Relaxed structures from a DFT study of these cases:
- N on O's site with added H near the interface of amorphous HfO2 on amorphous InGaZn4O7
- N on O's site near the interface of amorphous HfO2 on amorphous InGaZn4O7

They can include metastable forms and reference structures, such as a clean host or a free molecule. Learned potentials proposed many of the starting structures, and made any amorphous part.

A periodic cell (Ga11Hf40In11NO156Zn44, charge +2, net moment 1 μB), relaxed in r2SCAN:
263
Lattice="11 0 0 0 11 0 0 0 26.5684" pbc="T T T"
O 4.434 8.658 0.045
O 2.992 6.492 0.603
O 10.972 7.162 0.565
In 1.474 2.594 0.84
O 6.793 9.002 0.878
O 9.719 9.527 0.912
Zn 0.109 10.862 1.02
Zn 7.337 7.138 1.101
O 1.904 10.046 1.151
O 6.178 5.576 1.305
Zn 2.875 8.416 1.317
O 5.2 0.016 1.488
Zn 5.881 1.847 1.451
O 1.318 4.548 1.47
In 7.979 10.548 1.586
Zn 4.397 5.971 1.927
Zn 3.328 0.1 2.038
O 10.832 1.621 2.008
Zn 10.139 7.93 2.196
O 7.756 1.477 2.301
Zn 5.543 9.183 2.441
O 2.6 1.867 2.456
O 5.325 3.302 2.575
O 8.86 4.142 2.671
Zn 6.886 4.381 2.698
O 4.236 7.836 2.749
Ga 9.264 2.382 2.768
O 8.39 7.265 2.793
Zn 1.433 5.191 3.247
O 3.415 5.464 3.611
O 7.026 9.964 3.572
Zn 0.95 1.833 3.694
O 0.055 6.481 3.672
In 3.682 3.225 3.751
O 10.25 9.149 3.925
O 3.935 10.551 3.904
In 8.991 5.703 4.129
Zn 5.723 0.217 4.354
O 1.669 3.518 4.438
Ga 3.681 7.147 4.437
Zn 8.159 8.663 4.447
O 9.9 1.852 4.502
O 2.167 8.315 4.535
O 7.037 4.851 4.635
Zn 10.083 10.919 4.692
Ga 0.381 7.915 4.786
O 1.23 0.285 5.048
O 4.964 2.034 5.024
Ga 2.699 10.023 5.096
Zn 6.301 3.335 5.473
O 8.206 7.173 5.686
O 5.012 7.374 5.66
Zn 0.93 4.606 5.941
O 9.949 4.902 5.87
Zn 9.465 3.014 6.094
Zn 6.462 6.112 6.089
O 8.845 10.37 6.091
O 5.95 10.821 6.359
O 2.182 5.957 6.453
Ga 1.12 1.303 6.615
O 0.011 7.881 6.577
Zn 5.313 8.963 6.721
Zn 4.608 1.264 6.761
O 7.687 2.369 6.753
O 3.289 9.533 6.795
Ga 7.625 0.454 6.922
O 0.345 2.911 6.941
O 5.301 4.463 6.903
In 9.403 6.503 7.325
Zn 10.109 9.495 7.331
O 2.786 1.127 7.388
Zn 3.631 5.201 7.462
O 0.11 0.174 7.692
Zn 1.8 7.447 7.674
O 7.593 5.431 7.992
O 6.306 8.268 8.311
In 6.537 3.562 8.425
Ga 2.587 10.377 8.352
O 5.161 1.952 8.536
O 7.641 0.185 8.741
Zn 0.578 3.819 8.718
O 10.665 5.533 8.738
O 9.368 8.334 8.758
O 2.538 4.032 8.944
O 3.466 6.789 8.881
O 1.457 8.972 8.86
Zn 3.252 2.252 9.209
Ga 0.157 0.848 9.409
Zn 4.589 8.275 9.382
O 4.16 10.179 9.47
Zn 5.736 0.429 9.557
In 6.684 6.347 9.605
O 1.964 0.669 9.778
O 10.597 2.514 9.812
In 7.665 9.248 9.769
O 5.312 4.76 10.082
In 10.899 8.886 10.318
Zn 8.259 1.265 10.439
O 7.327 2.997 10.444
O 10.017 10.849 10.412
In 3.255 5.395 10.45
Ga 10.242 5.836 10.478
O 6.011 7.895 10.817
O 8.386 6.027 10.888
O 3.961 1.914 11.125
O 0.482 7.044 11.107
O 6.859 10.919 11.11
In 3.231 10.824 11.332
Zn 5.515 3.215 11.387
O 8.886 8.799 11.494
Zn 8.372 4.17 11.652
O 10.385 4.455 11.721
Zn 10.724 2.523 11.765
O 1.502 9.7 11.893
O 2.249 4.498 12.109
O 3.669 6.702 12.144
Zn 2.046 7.857 12.179
Zn 9.251 10.544 12.269
Zn 2.644 2.599 12.367
O 4.473 9.506 12.394
O 9.034 1.525 12.455
Zn 8.274 7.295 12.524
Ga 5.124 7.777 12.498
Zn 6.174 10.623 12.868
O 0.983 1.691 12.963
Zn 0.553 5.379 13.055
O 5.194 3.841 13.232
O 6.522 6.981 13.42
O 4.702 0.733 13.606
O 8.175 4.077 13.59
Zn 3.476 5.012 13.61
Zn 1.004 10.75 13.656
O 1.382 7.051 13.805
O 9.542 6.653 13.858
O 10.154 9.919 13.908
Ga 8.571 2.34 14.089
Zn 6.457 5.028 14.055
O 2.905 2.918 14.343
Zn 10.761 8.057 14.344
O 7.155 9.651 14.252
Zn 4.035 10.087 14.387
O 10.916 4.24 14.603
O 4.524 8.156 14.714
O 2.207 9.608 14.754
N 6.968 1.61 14.945
Hf 4.764 2.298 14.911
Hf 1.01 2.574 15.035
Hf 9.289 5.267 15.327
O 9.735 1.734 15.41
O 3.084 5.681 15.408
Hf 2.584 7.653 15.437
Hf 8.805 10.252 15.379
O 1.154 0.707 15.549
Hf 6.497 7.877 15.509
O 7.287 5.937 15.614
O 7.345 0.866 16.047
O 5.133 3.974 16.059
O 8.495 8.376 16.069
O 0.668 7.99 16.177
O 8.219 3.786 16.265
O 4.621 1.04 16.416
O 10.245 10.023 16.7
O 1.829 3.285 16.764
O 5.906 9.27 16.942
Hf 1.373 10.267 16.918
O 5.444 6.715 17.018
O 9.825 6.031 17.09
O 2.949 8.85 17.146
Hf 3.371 4.672 17.176
Hf 8.868 2.182 17.4
Hf 6.649 4.822 17.407
Hf 10.162 8.002 17.529
Hf 5.819 0.198 17.712
O 2.04 0.689 18.12
O 10.277 3.532 18.162
Hf 4.514 8.04 18.176
O 10.367 1.047 18.278
O 2.986 6.335 18.255
O 7.35 3.084 18.432
O 7.767 0.505 18.496
Hf 1.012 2.308 18.533
O 4.924 4.37 18.514
O 0.4 9.377 18.707
O 7.731 5.984 18.762
O 8.766 8.754 18.864
O 4.753 10.006 18.975
O 2.377 3.902 19.147
Hf 9.602 5.198 19.219
O 0.221 6.78 19.189
O 5.247 1.597 19.281
Hf 9.467 10.646 19.525
O 5.644 7.527 19.816
Hf 4.232 3.344 20.114
Hf 1.836 5.747 20.079
Hf 7.702 7.74 20.253
Hf 7.242 2.165 20.364
O 0.723 2.083 20.529
O 8.679 3.801 20.495
Hf 1.173 8.93 20.474
Hf 4.44 0.075 20.611
O 2.772 7.626 20.606
O 9.029 1.254 20.677
O 0.008 4.728 20.74
O 2.476 10.426 20.661
O 9.045 6.5 20.94
O 5.93 3.554 21.127
O 10.925 10.469 21.056
O 3.425 1.771 21.214
O 3.558 5.031 21.194
O 8.42 9.608 21.222
O 6.32 0.539 21.339
Hf 10.087 2.82 21.557
Hf 4.745 7.464 21.679
Hf 1.644 0.85 21.918
O 4.791 9.531 21.897
O 0.015 8.042 22.039
O 6.784 8.039 22.121
O 1.433 5.982 22.31
Hf 10.231 5.963 22.498
O 7.833 2.575 22.63
O 5.772 5.966 22.623
Hf 6.724 10.075 22.669
O 10.847 1.222 22.939
O 1.728 3.203 22.895
Hf 10.004 9.932 22.886
Hf 6.577 4.158 23.006
O 1.565 9.78 23.049
Hf 2.921 4.66 23.13
O 10.326 4.005 23.206
O 8.302 5.543 23.441
O 3.612 7.417 23.358
Hf 1.577 7.744 23.479
O 8.369 10.956 23.526
O 4.639 3.553 23.625
O 2.387 1.01 23.85
O 8.905 8.326 23.763
Hf 7.164 7.152 24.093
O 5.774 0.668 24.191
Hf 0.539 2.506 24.513
O 10.976 6.775 24.477
O 6.153 8.964 24.458
Hf 7.776 1.547 24.636
O 2.461 5.741 24.795
O 10.783 9.776 24.823
Hf 4.098 1.944 24.856
Zn 9.168 4.193 24.918
O 7.222 3.624 24.969
O 9.562 2.154 25.105
Hf 1.877 10.463 25.13
O 5.655 6.149 25.223
O 2.142 8.42 25.308
Hf 3.958 7.175 25.431
O 2.424 3.001 25.559
O 0.01 4.161 25.743
Hf 9.877 8.161 25.669
O 3.732 0.097 25.77
O 8.214 7.064 25.908
Hf 5.617 10.233 26.015
O 0.826 0.981 26.061
O 7.345 0.406 26.279
Zn 5.951 4.44 26.264
O 5.15 2.649 26.377
Hf 1.12 5.706 26.391

A periodic cell (Ga11Hf40In11NO156Zn44, charge +4, net moment 1 μB), relaxed in r2SCAN:
263
Lattice="11 0 0 0 11 0 0 0 26.5684" pbc="T T T"
O 4.381 8.639 0.134
O 10.888 7.164 0.577
O 2.925 6.513 0.666
In 1.54 2.54 0.814
O 9.691 9.552 0.88
O 6.689 8.981 1.019
Zn 0.176 10.814 1.04
Zn 7.301 7.118 1.168
O 6.162 5.537 1.322
Zn 5.937 1.824 1.43
O 1.322 4.485 1.472
Zn 2.867 8.384 1.494
O 5.216 10.983 1.519
O 1.858 9.979 1.556
In 7.971 10.541 1.613
O 10.896 1.614 1.982
Zn 4.405 6.019 1.976
Zn 3.344 0.076 2.114
O 7.821 1.494 2.247
Zn 10.129 7.967 2.213
O 2.68 1.872 2.44
O 5.428 3.228 2.622
Ga 9.33 2.392 2.745
O 8.9 4.154 2.683
Zn 6.934 4.373 2.722
Zn 5.488 9.199 2.679
O 8.384 7.282 2.798
O 4.253 7.779 2.89
Zn 1.456 5.159 3.238
O 3.451 5.402 3.611
O 0.095 6.488 3.646
O 7.068 10.006 3.616
Zn 1.004 1.832 3.674
In 3.742 3.222 3.764
O 10.267 9.16 3.918
O 4.071 10.502 3.939
In 9.034 5.731 4.145
Zn 5.811 0.289 4.437
O 1.718 3.503 4.437
O 9.966 1.865 4.484
O 2.204 8.319 4.55
O 7.081 4.881 4.643
Ga 3.628 7.006 4.637
Zn 8.222 8.751 4.565
Zn 10.173 10.938 4.7
Ga 0.417 7.93 4.758
O 1.323 0.296 5.036
O 5.023 2.057 5.06
Ga 2.772 10.006 5.099
Zn 6.386 3.351 5.498
O 8.268 7.189 5.706
O 5.068 7.361 5.731
Zn 1.034 4.669 5.92
O 10.038 4.945 5.876
Zn 9.567 3.048 6.087
Zn 6.53 6.123 6.146
O 8.907 10.348 6.073
O 2.403 6.048 6.261
O 6.016 10.848 6.42
Ga 1.208 1.349 6.592
O 0.102 7.879 6.56
O 7.773 2.401 6.736
Zn 4.701 1.335 6.823
Zn 5.389 8.968 6.756
O 3.334 9.482 6.812
Ga 7.725 0.485 6.915
O 0.463 2.975 6.924
O 5.355 4.449 6.919
Zn 10.247 9.52 7.33
O 2.865 1.121 7.368
In 9.462 6.531 7.358
Zn 3.702 5.232 7.492
Zn 1.986 7.613 7.52
O 0.127 0.266 7.645
O 7.596 5.518 8.044
Ga 2.673 10.435 8.35
O 6.384 8.309 8.389
In 6.596 3.626 8.46
O 5.197 2.008 8.615
O 7.735 0.251 8.724
Zn 0.622 3.836 8.729
O 9.466 8.362 8.74
O 10.694 5.535 8.758
O 3.499 6.857 8.825
O 1.486 9.07 8.776
O 2.598 4.088 8.947
Zn 3.307 2.305 9.282
Ga 0.222 0.865 9.387
Zn 4.644 8.31 9.421
Zn 5.815 0.445 9.549
O 4.211 10.211 9.499
In 6.705 6.43 9.712
In 7.8 9.31 9.747
O 2.042 0.754 9.78
O 10.633 2.523 9.8
O 5.316 4.838 10.147
In 0.016 8.88 10.294
Zn 8.332 1.293 10.443
In 3.236 5.539 10.441
O 10.09 10.849 10.38
O 7.36 3.026 10.452
Ga 10.318 5.88 10.503
O 8.447 6.069 10.91
O 5.939 7.995 10.926
O 6.956 10.902 11.044
O 0.596 7.05 11.115
O 4.043 1.867 11.288
In 3.275 10.799 11.346
Zn 5.544 3.243 11.383
O 8.98 8.827 11.497
Zn 8.452 4.188 11.605
Zn 10.765 2.51 11.747
O 10.458 4.454 11.703
O 1.506 9.733 11.784
O 2.328 4.522 12.08
O 3.657 6.87 12.186
Zn 2.607 2.63 12.348
Zn 9.461 10.551 12.274
O 9.105 1.508 12.455
Zn 8.327 7.356 12.53
Zn 2.003 7.975 12.471
Ga 5.088 7.967 12.666
O 4.618 9.857 12.718
Zn 6.497 10.488 12.824
O 0.989 1.645 12.965
Zn 0.606 5.283 13.078
O 5.193 3.916 13.247
Zn 3.583 5.203 13.445
O 6.564 7.022 13.395
O 8.255 4.083 13.537
Zn 1.114 10.638 13.663
O 6.209 1.192 13.811
Zn 6.577 5.088 13.882
O 9.527 6.639 13.884
O 1.309 6.882 13.935
O 10.238 9.899 13.973
Ga 8.704 2.372 14.077
O 2.948 2.647 14.325
O 2.368 9.269 14.292
O 7.322 9.534 14.266
Zn 10.758 8.012 14.421
O 10.924 4.082 14.582
N 7.02 1.752 14.823
Hf 4.842 2.432 14.828
O 4.628 8.075 14.78
Zn 4.064 10.055 14.918
Hf 1.023 2.409 15.038
O 3.16 5.575 15.249
Hf 9.351 5.22 15.307
O 9.816 1.651 15.415
Hf 8.878 10.249 15.425
O 1.27 0.487 15.525
Hf 2.589 7.57 15.511
Hf 6.648 7.825 15.469
O 7.319 5.846 15.551
O 4.613 0.702 15.945
O 7.372 0.831 15.98
O 8.603 8.327 16.103
O 8.27 3.748 16.234
O 5.071 3.851 16.171
O 0.708 8.146 16.237
O 1.799 3.27 16.738
O 3.064 9.205 16.917
O 5.988 9.313 16.875
O 10.149 10.065 16.932
Hf 3.31 4.73 17.078
O 9.839 6.018 17.067
O 5.693 6.773 17.051
Hf 1.343 10.33 17.149
Hf 8.834 2.165 17.37
Hf 6.647 4.863 17.372
O 3.051 6.7 17.538
Hf 5.806 0.236 17.557
Hf 10.185 7.961 17.575
Hf 4.595 8.134 18.006
O 2.035 0.825 18.22
O 10.206 3.559 18.198
O 10.372 1.096 18.311
O 7.297 3.091 18.374
O 7.712 0.507 18.461
O 4.824 4.576 18.501
Hf 0.948 2.436 18.58
O 7.7 5.973 18.769
O 0.47 9.295 18.814
O 8.784 8.697 18.919
O 4.761 10.077 18.869
O 5.183 1.658 19.132
O 2.261 4.135 19.12
O 0.15 6.648 19.217
Hf 9.514 5.188 19.257
Hf 9.424 10.636 19.474
O 5.529 7.578 19.773
Hf 4.184 3.47 20.073
Hf 7.155 2.151 20.261
Hf 7.61 7.75 20.263
Hf 1.582 5.678 20.362
Hf 4.357 0.149 20.486
O 8.547 3.777 20.503
O 0.577 2.193 20.559
O 2.636 7.519 20.643
Hf 1.174 8.977 20.64
O 8.918 1.23 20.651
O 2.414 10.515 20.652
O 10.812 4.737 20.897
O 3.321 1.877 21.037
O 8.888 6.489 21.022
O 5.867 3.531 21.112
O 10.807 10.475 21.062
O 8.289 9.611 21.213
O 6.183 0.597 21.309
O 3.438 4.976 21.305
Hf 9.887 2.802 21.638
Hf 4.64 7.456 21.66
O 4.682 9.548 21.787
Hf 1.579 0.981 21.867
O 10.947 7.955 22.063
O 6.656 8.064 22.14
O 1.319 5.872 22.455
O 5.731 5.948 22.595
Hf 10.043 5.987 22.626
Hf 6.554 10.109 22.633
O 7.816 2.558 22.678
Hf 9.864 9.88 22.842
O 1.637 3.111 22.907
O 1.535 9.661 22.932
O 10.804 1.19 22.993
Hf 6.509 4.129 23.006
Hf 2.836 4.565 23.248
O 10.21 3.977 23.298
O 3.545 7.372 23.37
Hf 1.497 7.668 23.532
O 8.256 10.89 23.538
O 4.593 3.516 23.643
O 8.187 5.506 23.55
O 2.557 0.894 23.678
O 8.857 8.203 23.719
Hf 7.031 7.16 24.079
O 5.696 0.647 24.192
O 6.024 8.963 24.469
Hf 0.398 2.524 24.554
O 10.895 6.745 24.554
Hf 7.71 1.495 24.66
O 10.741 9.715 24.736
Hf 4.071 1.884 24.849
O 2.383 5.743 24.868
Hf 1.831 10.458 24.92
O 7.126 3.564 24.996
Zn 9.054 4.148 25.013
O 9.475 2.096 25.196
O 5.56 6.127 25.235
O 2.124 8.473 25.3
O 2.352 2.978 25.457
Hf 3.877 7.181 25.483
Hf 9.805 8.168 25.68
O 3.629 0.062 25.812
O 10.912 4.149 25.806
O 8.062 7.202 25.947
O 0.844 0.914 26.002
Hf 5.51 10.206 26.043
O 7.256 0.342 26.295
Zn 5.868 4.411 26.28
O 5.063 2.606 26.417
Hf 1.041 5.692 26.46

A periodic cell (Ga11Hf40In11NO156Zn44, charge +3), relaxed in r2SCAN:
263
Lattice="11 0 0 0 11 0 0 0 26.5684" pbc="T T T"
O 4.429 8.642 0.04
O 2.978 6.488 0.601
O 10.956 7.157 0.564
In 1.468 2.599 0.823
O 6.78 9.008 0.891
O 9.713 9.53 0.906
Zn 0.106 10.865 1.017
Zn 7.32 7.143 1.105
O 1.9 10.047 1.146
O 6.165 5.576 1.294
Zn 2.87 8.417 1.309
O 5.184 0.021 1.479
Zn 5.864 1.851 1.452
O 1.306 4.548 1.469
In 7.974 10.556 1.578
Zn 4.387 5.975 1.926
Zn 3.315 0.108 2.04
O 10.823 1.63 1.995
Zn 10.133 7.935 2.196
O 7.751 1.49 2.274
O 2.59 1.88 2.449
Zn 5.532 9.209 2.455
O 5.311 3.309 2.574
O 8.839 4.155 2.681
Zn 6.869 4.393 2.702
O 4.235 7.846 2.745
Ga 9.255 2.396 2.753
O 8.38 7.278 2.797
Zn 1.427 5.203 3.243
O 3.407 5.481 3.621
O 7.019 9.99 3.582
Zn 0.939 1.853 3.681
O 0.046 6.49 3.682
In 3.67 3.235 3.752
O 10.244 9.159 3.927
O 3.936 10.558 3.906
In 8.975 5.717 4.135
Zn 5.713 0.235 4.376
O 1.658 3.531 4.444
Ga 3.689 7.171 4.432
Zn 8.147 8.668 4.426
O 9.893 1.872 4.489
O 7.008 4.888 4.639
O 2.167 8.325 4.559
Zn 10.084 10.939 4.667
Ga 0.376 7.926 4.791
O 1.235 0.308 5.045
O 4.956 2.056 5.038
Ga 2.697 10.04 5.101
Zn 6.287 3.367 5.48
O 8.187 7.2 5.698
O 4.995 7.403 5.687
Zn 0.904 4.618 5.939
O 9.923 4.92 5.883
Zn 9.455 3.027 6.082
Zn 6.445 6.14 6.108
O 8.863 10.433 6.094
O 5.942 10.852 6.39
O 2.15 5.948 6.503
Ga 1.136 1.329 6.607
O 0.004 7.901 6.585
Zn 4.609 1.314 6.787
O 7.67 2.42 6.755
Zn 5.3 8.99 6.752
O 3.286 9.571 6.81
Ga 7.626 0.506 6.908
O 5.288 4.482 6.927
O 0.328 2.916 6.95
In 9.372 6.524 7.335
Zn 10.104 9.525 7.303
O 2.79 1.169 7.41
Zn 3.619 5.215 7.478
O 0.207 0.142 7.709
Zn 1.787 7.464 7.678
O 7.541 5.513 8.066
O 6.286 8.303 8.384
Ga 2.564 10.414 8.353
In 6.533 3.623 8.452
O 5.143 2.003 8.587
O 7.666 0.242 8.72
Zn 0.567 3.844 8.719
O 10.635 5.551 8.742
O 9.368 8.37 8.745
O 3.479 6.802 8.892
O 1.505 8.968 8.903
O 2.523 4.042 9.017
Zn 3.254 2.269 9.259
Ga 0.172 0.874 9.403
Zn 4.549 8.309 9.426
Zn 5.738 0.443 9.527
O 4.141 10.211 9.505
In 6.624 6.43 9.706
O 1.977 0.723 9.816
O 10.557 2.524 9.79
In 7.687 9.299 9.75
O 5.299 4.802 10.171
In 10.894 8.892 10.28
Zn 8.261 1.292 10.426
O 10.045 10.856 10.4
O 7.31 3.02 10.461
In 3.25 5.452 10.475
Ga 10.213 5.864 10.475
O 8.365 6.073 10.918
O 5.897 8.02 10.93
O 6.876 10.912 11.035
O 0.457 7.064 11.106
O 3.995 1.871 11.287
In 3.218 10.809 11.35
Zn 5.514 3.215 11.42
O 8.886 8.835 11.498
Zn 8.371 4.196 11.625
Zn 10.696 2.53 11.739
O 10.387 4.468 11.697
O 1.499 9.711 11.906
O 2.267 4.555 12.15
O 3.647 6.831 12.179
Zn 1.964 7.863 12.198
Zn 2.561 2.649 12.332
Zn 9.375 10.565 12.268
O 9.033 1.521 12.442
Zn 8.274 7.351 12.554
Ga 5.06 7.942 12.666
O 4.541 9.865 12.734
Zn 6.451 10.469 12.805
O 0.939 1.69 12.944
Zn 0.512 5.371 13.068
O 5.141 3.91 13.278
O 6.516 6.98 13.412
O 8.205 4.095 13.562
Zn 3.5 5.16 13.572
Zn 1.04 10.716 13.68
O 6.143 1.164 13.801
O 1.353 7.025 13.823
O 9.528 6.636 13.875
O 10.17 9.902 13.934
Zn 6.517 5.065 13.951
Ga 8.628 2.371 14.071
O 7.236 9.479 14.242
O 2.924 2.689 14.305
Zn 10.737 8.036 14.38
O 10.915 4.204 14.594
O 4.556 8.109 14.682
O 2.27 9.585 14.748
N 6.967 1.716 14.823
Zn 4.161 10.113 14.81
Hf 4.798 2.4 14.865
Hf 0.991 2.514 15.025
Hf 9.302 5.235 15.343
O 9.764 1.74 15.396
O 3.098 5.649 15.405
Hf 2.571 7.634 15.428
Hf 8.8 10.192 15.406
O 1.124 0.647 15.54
Hf 6.547 7.795 15.512
O 7.276 5.859 15.612
O 7.336 0.789 15.945
O 4.601 0.663 15.982
O 8.515 8.302 16.108
O 5.067 3.83 16.161
O 0.686 7.965 16.19
O 8.234 3.755 16.27
O 1.827 3.255 16.733
O 10.245 9.973 16.716
O 5.921 9.216 16.894
Hf 1.374 10.237 16.933
O 5.435 6.657 17.006
O 9.847 5.991 17.101
O 2.984 8.839 17.114
Hf 3.338 4.663 17.206
Hf 8.851 2.129 17.37
Hf 6.656 4.787 17.432
Hf 5.814 0.147 17.599
Hf 10.183 7.957 17.556
O 2.061 0.681 18.093
O 10.367 1.008 18.249
O 10.259 3.489 18.164
Hf 4.512 7.977 18.172
O 2.974 6.346 18.254
O 7.746 0.409 18.394
O 7.334 3.025 18.416
Hf 0.993 2.284 18.523
O 4.91 4.391 18.537
O 7.724 5.931 18.744
O 0.426 9.347 18.707
O 8.784 8.705 18.874
O 4.776 9.974 18.897
O 5.194 1.564 19.148
O 2.354 3.9 19.119
Hf 9.597 5.163 19.22
O 0.212 6.757 19.2
Hf 9.456 10.611 19.502
O 5.647 7.507 19.811
Hf 4.209 3.329 20.106
Hf 1.811 5.724 20.107
Hf 7.224 2.155 20.348
Hf 7.698 7.739 20.278
Hf 4.421 0.054 20.526
O 0.708 2.057 20.51
O 8.659 3.784 20.486
Hf 1.167 8.911 20.492
O 9.005 1.24 20.616
O 2.762 7.601 20.618
O 2.462 10.415 20.625
O 10.996 4.699 20.739
O 9.024 6.474 20.942
O 10.899 10.444 21.041
O 5.906 3.522 21.112
O 3.42 1.743 21.175
O 3.528 4.987 21.196
O 8.388 9.601 21.197
O 6.282 0.538 21.281
Hf 10.068 2.797 21.548
Hf 4.733 7.457 21.676
O 4.77 9.529 21.844
Hf 1.64 0.832 21.906
O -0.001 8.017 22.042
O 6.764 8.049 22.132
O 1.418 5.957 22.311
Hf 10.207 5.951 22.513
O 7.827 2.558 22.603
O 5.776 5.95 22.59
Hf 6.673 10.095 22.659
O 10.833 1.202 22.918
O 1.711 3.17 22.869
Hf 9.983 9.913 22.878
Hf 6.568 4.144 22.993
O 1.565 9.756 23.017
Hf 2.899 4.626 23.139
O 10.312 3.985 23.196
O 8.293 5.532 23.45
O 3.609 7.409 23.355
Hf 1.568 7.724 23.478
O 8.348 10.941 23.498
O 4.631 3.538 23.61
O 2.378 0.99 23.835
O 8.904 8.305 23.753
Hf 7.153 7.151 24.09
O 5.767 0.654 24.155
O 6.134 8.961 24.449
Hf 0.526 2.486 24.5
O 10.964 6.759 24.481
Hf 7.767 1.53 24.625
Hf 4.094 1.929 24.845
O 2.446 5.735 24.789
O 10.778 9.766 24.804
Zn 9.16 4.171 24.917
O 7.211 3.604 24.951
O 9.554 2.134 25.091
Hf 1.871 10.451 25.119
O 5.645 6.132 25.202
O 2.134 8.411 25.302
Hf 3.95 7.16 25.428
O 2.42 2.995 25.528
O 0.006 4.143 25.738
Hf 9.867 8.158 25.668
O 3.728 0.083 25.753
O 8.194 7.081 25.908
Hf 5.607 10.217 26.017
O 0.826 0.974 26.05
O 7.337 0.389 26.259
Zn 5.945 4.431 26.255
O 5.144 2.637 26.363
Hf 1.105 5.703 26.388
